Calculations on the (010) facet of Ba3Pd2 (Pnnm) with r2SCAN meta-GGA yield a surface energy of 0.34 J/m2.